First-principles data

At the HSE06-D3(BJ)//r2SCAN+rVV10 with a CCSD(T) cluster correction level, the etch step (*Ge)SiH2Cl + HF(g) + H2O(g) → *GeH + H2O(g) + SiH2ClF(g) (HF breaking the last Si-Ge back bond, with H2O as the proton's relay) on Ge(111):H (1 H per top Ge) (1.25 nm² slab model) (remark: r2SCAN+rVV10 missed its lab check on barriers) shows an activation barrier (from the adsorbed state) of 1.10 eV, a transition-state energy (relative to the separated reactants) of 0.43 eV and a reverse barrier (from the adsorbed products) of 1.78 eV.